Calculated properties

| Crystal | Symmetry | Case | Method | Remark | Result |
|---|---|---|---|---|---|
| Cd2HgMgS4 | I-42m, #121 | Li at the Hg position (Li_Hg) | HSE06 hybrid DFT | further charges may be stable | transition level above valence band (+1/-1) 0.27 eV; transition level below conduction band (+1/-1) 1.94 eV |
| BaO9RbScSi3 | P21/c, #14 | Al at the Si position (Al_Si), 4e Wyckoff site, (x, y, z) = (0.25, 0.75, 0.82) | DD-RSH-CAM | further charges may be stable | transition level above valence band (0/-1) 2.96 eV; transition level below conduction band (0/-1) 5.76 eV |
| Rb2Pt3S4 | Fmmm | Rb on Pt's site, site 8e at 0.25 0.25 0 | HSE06 hybrid DFT | further charges may be stable | transition level above valence band (0/-1) 0.43 eV; transition level below conduction band (0/-1) 1.93 eV |
| strontium orthogermanate | P21/c, #14 | Cl at the O position (Cl_O), 4e Wyckoff site, (x, y, z) = (0.14, 0.17, 0.14) | DD-RSH-CAM | - | transition level above valence band (+1/-1) 5.92 eV; transition level below conduction band (+1/-1) 1.57 eV |
| Ba5FO12V3 apatite | - | O vacancy (Vac_O), lattice site 12i, frac. coords [0.09, 0.35, 0.58] | DD-RSH-CAM | further charges may be stable | transition level above valence band (+2/+1) 3.44 eV; transition level below conduction band (+2/+1) 4.48 eV; transition level above valence band (+1/0) 4.75 eV; transition level below conduction band (+1/0) 3.17 eV |
| La3AgSiS7 | P63 | Si on S's site, site 6c at 0.09 0.26 0.52 | HSE06 hybrid DFT | - | transition level above valence band (+3/+2) 0.54 eV; transition level below conduction band (+3/+2) 2.26 eV; transition level above valence band (+2/0) 1.58 eV; transition level below conduction band (+2/0) 1.22 eV; transition level above valence band (0/-1) 2.17 eV; transition level below conduction band (0/-1) 0.63 eV |
| N8O6P6Sr3 | P-3, #147 | O vacancy (V_O) | HSE06 hybrid DFT | - | transition level above valence band (+2/+1) 0.68 eV; transition level below conduction band (+2/+1) 5.33 eV; transition level above valence band (+1/0) 1.11 eV; transition level below conduction band (+1/0) 4.90 eV |
| Al2InP3 | Cc, #9 | Al vacancy (V_Al), Wyckoff position 4a (0.0, 0.25, 0.5) | HSE06 hybrid DFT | - | transition level above valence band (-2/-3) 1.53 eV; transition level below conduction band (-2/-3) 0.79 eV |
| magnesium orthotellurate | R-3, #148 | Mn at the Mg position (Mn_Mg) | DD-RSH-CAM | - | transition level above valence band (+2/+1) 1.18 eV; transition level below conduction band (+2/+1) 6.05 eV; transition level above valence band (+1/0) 2.91 eV; transition level below conduction band (+1/0) 4.32 eV; transition level above valence band (0/-2) 6.87 eV; transition level below conduction band (0/-2) 0.36 eV |
| Sr2TeF2 | I4/mmm | N on Te's site | r2SCAN with HSE06 band edges | - | transition level above valence band (+2/+1) 0.03 eV; transition level below conduction band (+2/+1) 3.09 eV; transition level above valence band (+1/-1) 1.89 eV; transition level below conduction band (+1/-1) 1.23 eV |
| indium sesquiselenide | Imm2, #44 | In self-interstitial (In_i) | HSE06 hybrid DFT | - | transition level above valence band (+3/+1) 0.97 eV; transition level below conduction band (+3/+1) 0.16 eV |
| Sc2Te3 | Fddd | Te vacancy, site 32h at 0.12 0.37 0.54 | DD-RSH-CAM | further charges may be stable | transition level above valence band (+2/+1) 0.64 eV; transition level below conduction band (+2/+1) 0.04 eV; transition level above valence band (+1/0) 0.68 eV; transition level below conduction band (+1/0) 0.00 eV |